{"formula": "titanium chromium hydride TiCrH", "sg": "Amm2, #38", "xc": "MACE-MPA-0 (machine-learned potential)", "ΔEf [eV/atom]": -0.06}
{"formula": "cubic zirconium nitride(001) surface", "case": "d_slab = 9.1 Å", "xc": "MACE-MPA-0 (machine-learned potential)", "E_surf [J m⁻²]": 1.38}
{"formula": "HfS₃ (hafnium trisulfide)", "sg": "P2₁/m, #11", "xc": "r²SCAN+D3(BJ)", "V/N [A^3/atom]": 20.2}
{"formula": "Ga4P3As", "sg": "Amm2", "xc": "PBE", "V/N [A^3/atom]": 21.5}
{"formula": "aluminum niobium telluride AlNbTe₄", "case": "ultrathin sheet", "xc": "PBEsol", "E_vac − EF [eV]": 4.95}
{"formula": "MoSeTe", "sg": "P-3m1", "case": "S substituting for Se, 1 in 8", "xc": "LDA", "remark": "doubtful: it includes the strain energy of another functional's geometry", "substitution energy [eV]": -0.62}
{"formula": "rhombohedral potassium niobate", "xc": "HSE06", "calculated largest gap near EF [eV]": 3.784, "calculated energy gap between occupied and unoccupied states [eV]": 3.784}
{"formula": "orthorhombic strontium zirconate(100) surface", "sg": "Pnma, #62", "case": "d_slab = 11.8 Å", "xc": "HSE06", "calculated Eg (direct) [eV]": 5.145}
{"formula": "CdAs₂O₆ (cadmium metaarsenate)", "sg": "P3̄1m, #162", "xc": "HSE06@PBE", "calculated VBM–CBM gap [eV]": 3.76}
{"formula": "lithium silver palladium hydride LiAgPdH₂", "sg": "Cmcm, #63", "xc": "WC", "mean density of states in a window of roughly ±0.4 eV centred on EF [states/eV per atom]": 0.124}
{"formula": "HfSiC2", "sg": "P1", "case": "B substituting for C (site 6 of 8), 1 in 16", "xc": "LDA", "remark": "doubtful: the moment doesn't fit the electron count, so bands are partly filled on this k-mesh", "calculated largest gap near EF [eV]": 0.222, "calculated energy gap between occupied and unoccupied states [eV]": 0.000}
{"formula": "PbCdSSe(112̄0) surface", "sg": "P3m1, #156", "case": "d_slab = 8.1 Å", "xc": "HSE06@PBE", "calculated VBM–CBM gap [eV]": 2.11}
{"formula": "willemite-II silicon nitride", "case": "neutral silicon vacancy (VSi), supercell size: 28 atoms", "xc": "HSE03", "calculated largest gap near EF [eV]": 3.103, "calculated energy gap between occupied and unoccupied states [eV]": 1.175, "cell spin magnetic moment [μB]": 4, "largest on-site spin moment [μB]": 0.522, "measured": "undoped Si3N4 (amorphous): band gap 5.0 eV (approximate value)"}
{"formula": "CaCl₂ (calcium chloride)", "case": "(111)-oriented film, ≈8 Å thick, Cl → Br substitution at the outermost Cl sites", "xc": "PBE+D3", "electron affinity (EA) [eV]": 2.43}
{"formula": "hexagonal tungsten mononitride(112̄0) surface", "sg": "P6̄m2, #187", "case": "d_slab = 7.1 Å", "xc": "PBE", "mean density of states in a window of roughly ±0.2 eV centred on EF [states/eV per atom]": 0.597}
{"formula": "magnesium nickel sulfide MgNi₄S₈", "sg": "R3̄m, #166", "case": "zinc-on-nickel substitution (ZnNi) (site 2 of 2), 1/8 substitution", "xc": "r2SCAN", "remark": "doubtful", "mean density of states in a window of roughly ±0.4 eV centred on EF [states/eV per atom]": 0.322}